Computed values

crystal	space group	case	method	remark	result
LaMg₂Pt	Cmcm	(010)-oriented surface, slab thickness = 10.3 Å	PBEsol	-	surface energy 0.94 J/m2
BiIrY	P-62m	-	r2SCAN	-	lattice constant a 7.612 Å; lattice constant c 4.017 Å; density 12.11 g/cm³; mean distance to the nearest neighbour 2.896 Å; shortest distance between two atoms 2.824 Å
Ga₂PSb	P1	substitutional Al impurity at the Ga site (site 4 of 6), 1/12 substitution	HSE06	doubtful: it includes the strain energy of another functional's geometry	substitution energy -0.24 eV
CuGeO3	-	neutral Cu vacancy in a sheet, 30-atom cell	GAM	not the ground state	calculated widest gap near the Fermi level 1.496 eV; calculated gap between filled and empty levels 0.000 eV
Mn2PdPtTe8	C2/m	-	WC	doubtful: it includes the strain energy of another functional's geometry	energy of mixing from MnPdTe4 and MnPtTe4 in the P2/m structure -0.036 meV/atom
ZrTe2	P63mc	sheet, 2 layers	HSE06+D3(BJ)	-	density of states within about 0.2 eV of the Fermi level 0.165 states/eV per atom
Ag₂Ba₂S₂Se	C2/m	(001)-oriented surface, slab thickness = 17.8 Å	MACE-MPA-0+D3(BJ) (machine-learned potential)	-	surface energy 0.47 J/m2
A15 trimolybdenum silicide	Pm-3n	substitutional In impurity at the Si site, 1/8 substitution	HSE06	doubtful: it includes the strain energy of another functional's geometry	substitution energy 2.23 eV
Hf₃Se₇TeZr	P3m1	substitutional Br impurity at the Se site (site 5 of 7), 1/21 substitution	revTPSS	doubtful: it includes the strain energy of another functional's geometry	substitution energy 0.03 eV
AlGeLaO₅	C2/c	substitutional F impurity at the O site (3-fold site), 1/20 substitution	r²SCAN+D3(BJ)	-	substitution energy 1.42 eV
GeS₅Sc₆	C2/m	substitutional Se impurity at the S site (site 3 of 3), 1/20 substitution	BEEF-vdW	doubtful: it includes the strain energy of another functional's geometry	substitution energy 0.70 eV
MnTiO3	Pnma	(001) surface, 10.2 Å film	r2SCAN	not the ground state; doubtful: the cells may differ in a second way, such as a distortion that only some of them made, so their differences needn't come from the stated change	calculated band gap 1.70 eV
AlCr₃Mn₂Se₈	R-3m	neutral Al-on-Cr antisite defect, 28-atom supercell	mTASK	-	net spin moment of the cell 35 μB; largest spin moment on one atom 4.564 μB
Ga₆S₂SeTe₃	Cm	2D sheet, layer count 2	HSE06+D3(BJ)	doubtful	ionization energy 5.48 eV
HgS₃Se₃Zn₅	Pm	substitutional P impurity at the S site (next to 2 Hg and 2 Zn), 1/6 substitution	PET-MAD-S 1.6 (machine-learned potential)	-	substitution energy 1.61 eV
thortveitite-type scandium pyrosilicate	-	substitutional Bi impurity at the Si site, 1/8 substitution	r2SCAN	-	net spin moment of the cell 1 μB; largest spin moment on one atom 0.357 μB